CoAsTe (space group P2<sub>1</sub>3), (0 0 1) surface plane, 8.9 Å film
functional: HSE06
calculated band gap: 0.92 eV

NbRu<sub>3</sub> (space group I4/mmm), Ir substitutional on Ru (site 2 of 2), 1 in 24
functional: r²SCAN
length of lattice vector a: 3.858 angstrom
cell length c: 7.830 angstrom
average bond length at the dopant site (12 nearest neighbors): 2.747 angstrom
change in average atomic volume: 0.090 %

SrAl<sub>2</sub>Ge<sub>2</sub>O<sub>8</sub> (space group P-3), Ga substitutional on Ge, 12.5% Ga
functional: PBE0
calculated largest energy gap near the Fermi level: 3.260 eV
calculated gap between the highest occupied and lowest unoccupied levels: 3.238 eV
total spin moment per cell: 1 μB
highest spin magnetic moment among all atomic sites: 0.704 μB

Nb3Pd2 (space group I4/mmm), neutral B interstitial, 25-atom cell
functional: r²SCAN
maximum host-atom displacement: 0.162 angstrom

AgAu7Sn8Sb8 (space group P1)
functional: PET-MAD-S 1.6 (machine-learned potential)
θ<sub>D</sub>^el: 173.6 K

Y<sub>8</sub>C<sub>4</sub>Bi (space group C2/m), (1 1 0) surface plane, 6.9 Å film
functional: r²SCAN
mean nearest-neighbour distance: 2.360 angstrom
vertical distance between the film's topmost and bottommost nuclei: 5.928 angstrom
min. internuclear distance: 2.219 angstrom

Fe<sub>4</sub>Al<sub>3</sub>, (001) film, about 10 Å thick ({100} on the underlying cubic axes), with Si for the outermost Al
functional: GGA-PBEsol
E<sub>vac</sub> − E<sub>F</sub>: 4.47 eV

Nb<sub>2</sub>TiVO<sub>8</sub> (space group Imm2)
functional: PET-OMat-S (machine-learned potential)
isotropic shear modulus μ (Hill approximation): 79.68 GPa
Hill Young's modulus E<sub>H</sub>: 206.5 GPa
polycrystalline Poisson's ratio ν (Hill average): 0.296
speed of sound (longitudinal, polycrystalline): 7.525 km s⁻¹
shear sound speed (polycrystalline): 4.050 km s⁻¹
θ<sub>D</sub>^el: 592.1 K

GaAlNP (space group P-4m2), C substitutional on N, 1 in 8
functional: r²SCAN+rVV10
substitution energy E<sub>sub</sub>: 2.52 eV

Sc<sub>4</sub>STe<sub>5</sub> (space group C2/m), (0 1 0) surface plane, 7.8 Å film
functional: GGA-PBEsol
E<sub>surf</sub>: 0.60 J m-2

V<sub>5</sub>Cr<sub>3</sub>, (110) film, about 8 Å thick, with Fe for the outermost Cr
functional: LDA
density of states N(E) averaged over approximately E<sub>F</sub> ± 0.2 eV: 1.033 states/eV per atom

Co<sub>3</sub>PtPd (space group R3m)
functional: SevenNet-0 (machine-learned potential)
bulk modulus: 169 GPa